Calculated properties

TaCo4Al3 (space group I4/mmm) was studied in TM, where its density of states within about 0.2 eV of the Fermi level equals 0.298 states/eV per atom, its spin polarisation near the Fermi level equals 69.04 % and its largest spin moment on one atom equals 0.643 μB.